| Compound | Symmetry | Functional | Calculated band gap [eV] |
|---|---|---|---|
| potassium tetracyanothallate(III) | I41/a | DD-RSH-CAM with spin-orbit coupling | 10.22 |
| BiNa2K | Fm-3m | DFT-HSE06 | 0.46 |
| LiGe3P3 | Pmc21 | G0W0 with spin-orbit coupling | 1.67 |
| FeAs2O6 | P-31m | DFT-HSE06 | 2.40 |